DFT results

Q: What does r²SCAN give for O6TiZr2 (space group I4/mmm, No. 139)?
A: The formation energy is -3.49 eV per atom.

Task: estimate the r²SCAN result for ordered Hg0.4Zn0.6O (space group R3m, No. 160) (remark: doubtful: it includes the strain energy of another functional's geometry).
Answer: formation energy -1.02 eV per atom

Task: estimate the GGA-PBE result for ordered Sc0.4In0.2Al0.4N (space group C2/c, No. 15) (remark: doubtful: it includes the strain energy of another functional's geometry).
Answer: formation energy -1.25 eV per atom

Task: estimate the SevenNet-l3i5 (machine-learned potential) result for AuCr2 (space group I4/mmm, No. 139).
Answer: formation energy 0.11 eV per atom

Experimentally, SZn (phase not stated) has a formation enthalpy of -205.98 kJ/mol (298.15 K).
Q: What does PET-OMat-S (machine-learned potential) give for B1 SZn?
A: The formation energy is -0.50 eV per atom.

Q: What does rVV10 give for S4TaW (space group P-6m2, No. 187)?
A: The formation energy is -1.00 eV per atom.

Q: What does rev-vdW-DF2 give for ordered SnS0.75Se1.25 (space group P3m1, No. 156)?
A: The formation energy is -0.14 eV per atom.

Q: What does PET-OMat-S (machine-learned potential) give for Ni2PtSi4Ta (space group Pm, No. 6)?
A: The formation energy is -0.34 eV per atom.

Q: What does GGA-PBE give for ordered Mg3P0.5As1.5 (space group R-3m, No. 166)?
A: The formation energy is -0.44 eV per atom.

Q: What does TPSS give for O6Pb2SnTi (space group P4/mmm, No. 123) (remark: doubtful: it includes the strain energy of another functional's geometry)?
A: The formation energy is -1.88 eV per atom.

Q: What does GGA-PBEsol give for AgZr (space group Pm-3m, No. 221)?
A: The formation energy is 0.00 eV per atom.

Q: What does GGA-PBEsol give for NbO8Si2Zr (space group P-4m2, No. 115)?
A: The formation energy is -2.48 eV per atom.

Q: What does r2SCAN+D3(BJ) give for HgZnSe2 (space group P3m1) (remark: doubtful: it includes the strain energy of another functional's geometry)?
A: The formation energy is -0.51 eV per atom.

Task: estimate the PBE+U result for F6MnRb3 (space group P-1, No. 2).
Answer: formation energy -2.98 eV per atom

Task: estimate the GGA-PBEsol result for KLiTaNbSe6 (space group R3).
Answer: formation energy -0.74 eV per atom

Task: estimate the MACE-MPA-0 (machine-learned potential) result for NaVS2 (space group R3m).
Answer: formation energy -1.01 eV per atom